Calculated properties

RPBE run on Σ85 (920)[001] symmetric tilt grain boundary in fcc Rh (remark: not checked against measurements) finished: interfacial work of separation = 3.04 J/m2
DFT (PBEsol) run on bcc W(001)/N/bcc W(001) junction with 8.3 N atoms per nm², stacking from bottom to top, close-packed rows parallel (remark: the same calculation in r2SCAN missed its lab check; an idealized interface) finished: work of separation along the weakest cleavage plane = 4.95 J/m2